Simulation summary

PBEsol (partly with r²SCAN force constants) + Boltzmann transport (3- and 4-phonon and isotope scattering) predicts that monoclinic ZrO2 (P21/c) (axes a < b < c) (remark: not checked against measurements; the host's anharmonic force constants fit less well than usual) has a κ$_{ph}$ (∥ a, 300 K) of 10.4 W/m-K, a κ$_{ph}$ (∥ b, T = 300 K) of 12.4 W/m-K and a phonon thermal conductivity normal to the (001) plane at room temperature of 9.30 W/m-K. Measurements on ZrO2 (P21/c) find a thermal conductivity of 7.1 W/(m K) (monoclinic, ceramic, 298 K). r2SCAN predicts that an O atom (bonded to 4 In; 2.74 Å from the defect) at an O vacancy (charge 0; the missing O was bonded to 3 In; nearest metals In at 2.0 Å, In at 2.1 Å, In at 2.3 Å, In at 2.9 Å and Zn at 3.2 Å) in amorphous mixed oxide of indium, gallium and zinc in the atomic proportions 10:1:1 (remark: such values missed their lab check; a learned potential made the glass; it may ionize in a larger cell) has a C_Q (e²qQ/h) of ¹⁷O of 4.20 MHz and an electric field gradient asymmetry parameter of 0.43. rev-vdW-DF2 gives AlF(ads) on NiAl(110) with Al/Ni termination (remark: this method missed its lab check) an adsorbate binding energy (negative = attractive) of -2.16 eV and a formation energy relative to Al(s), HF(g) and H$_2$(g) of -2.11 eV. PBE0-D3(BJ)//ωB97X-D3(BJ) predicts that the gas-phase dissociative electron attachment e⁻ + FeH2(CO) → FeH(CO)⁻ + H (remark: not checked against measurements; a ground state's spin is unsure) has a reaction threshold energy from thermochemistry at 0 K of 0.88 eV. HSE06 at r²SCAN's lattice gives the O–Se complex (O$_\text{i}$–Se$_\text{Si}$) in silicon (charge state +2, Cs symmetry) a mean bond length d_O–Si from the defect O to its 2 nearest Si atoms (64-atom host supercell, 1×1×1 k-mesh) of 1.610 Å. r²SCAN+rVV10 with PBEsol's Born charges and ε∞ predicts that a (110) superlattice of perovskite SrTiO3 and LaScO3 (1 and 1 cation planes in turn, stress-free, space group P21, pseudocubic axes a ≤ b, single domain at 0 K and fixed strain) (remark: this method missed its lab check; the cell is polar, so this may be a frozen ferroelectric's response; omits the quantum motion that keeps real SrTiO3 non-polar) has a lowest principal value of the static dielectric constant κ of 31.1, a middle principal value of the diagonalised static permittivity tensor of 43.6 and a maximum static dielectric eigenvalue ε$_{max}$ of 53.6. transition-state theory on rev-vdW-DF2//r²SCAN+rVV10 gives Mo(CO)6 adsorbed on Cu native-oxide surrogate, Cu$_2$O(100) with 5.6 bridging OH per square nanometer (A = 1.43 nm², P = 10 Pa) (remark: not checked against measurements) a log10 of the fractional coverage of physisorbed or chemisorbed intact molecules in equilibrium with the gas at 250 °C, not counting reactions of -9.9. optB88-vdW//rev-vdW-DF2 predicts that HCOO adsorbed on Ru(10-11) (supercell area of 0.93 nm²) has an average formation energy per adsorbate at a coverage of 1.1 nm⁻², relative to gas-phase H$_2$O, CH$_4$ and H$_2$ of 0.37 eV, an average formation energy per adsorbate at a coverage of 2.2 nm⁻², relative to gas-phase H$_2$O, CH$_4$ and H$_2$ of 0.37 eV, an average formation energy per adsorbate at a coverage of 3.2 nm⁻², relative to gas-phase H$_2$O, CH$_4$ and H$_2$ of 0.39 eV, an average formation energy per adsorbate at a coverage of 4.3 nm⁻², relative to gas-phase H$_2$O, CH$_4$ and H$_2$ of 0.37 eV, an average formation energy per adsorbate at a coverage of 5.4 nm⁻², relative to gas-phase H$_2$O, CH$_4$ and H$_2$ of 0.41 eV and an average formation energy per adsorbate at a coverage of 6.5 nm⁻², relative to gas-phase H$_2$O, CH$_4$ and H$_2$ of 0.43 eV. HISS gives a C interstitial defect (C$_\text{i}$) in baddeleyite-type hafnium oxide (overall spin moment 1 μB when the defect charge is -3, 0 μB when it is -4, metastable arrangement when it is -4) (remark: one charge is never the lowest (negative U); the same atoms are lower as another defect; the host also self-traps holes; such values missed their lab check) a vertical emission energy for radiative hole capture at charge state -4 of 3.51 eV and a vertical photoionisation energy for hole release from charge state -3 of 6.57 eV. r²SCAN+rVV10//rev-vdW-DF2 predicts that the reaction Co(acac)3* → Co(CH3C(O)CHC(CH2)O)(acac)2* + H* on Co/Si-terminated CoSi(100) (acac: acetylacetonate) (remark: the same calculation in rev-vdW-DF2 missed its lab check; the slab's lower magnetic state isn't used) has a reaction barrier measured from the adsorbed reactant of 0.72 eV and an E$_{TS}$ relative to the gas-phase reactant of -1.83 eV. ωB97M-V/SMD//B3LYP-D4 gives the fifth transition state in the aqueous cleavage of the Si-N bond of Si(OSiH3)(NH2)2-NHSiH3 (a cluster model of silicon oxynitride) by water (helped by H3PO4) (3 further explicit waters, etchant at 1 mol/L, associative path; at this point: Si-O breaks) a Si-N WBO (bond to leaving group) of 0.74, a q$_{IAO}$(central Si) of 1.79 e and an intrinsic atomic orbital (IAO) charge of the departing nitrogen of -1.20 e. r²SCAN+rVV10//rev-vdW-DF2 gives the MoSi$_2$(10-11) surface reaction SiBr$_2$I* → SiBr$_2$* + I* (hexagonal crystal structure, Si-terminated slab) (remark: not checked against measurements; the surface itself rearranges) a ΔE$_{rxn}$ (species adsorbed separately) of -0.88 eV.